HSE06 predicts that the complex formed by Al substituting for Hf and Y substituting for Hf in baddeleyite-type HfO2 (remark: shallow levels aren't counted) has a lowest stable q of -2 e.